DFT results

r2SCAN, against HSE06's band edges run on CuAgBaTe₂ (Pnma), point defect Hᵢ finished: donor ionisation energy (E_C − E_D) = 1.18 eV, defect acceptor level above the valence band edge = 0.62 eV, depth of the defect's deepest level from the nearer band edge = 0.62 eV, ΔE_form(H_i, q = +1) at the VBM = 1.44 eV
r2SCAN+rVV10 run on InBiSe₂ (P2₁/m) finished: magnetic moment = 0.00 μB per atom
r2SCAN+rVV10 run on BiSbS₃ (Pnma), (301) face finished: γ_surf = 0.34 J/m^2
r2SCAN+rVV10 run on MgGa2TeSe3 (P1) finished: B_0 = 38 GPa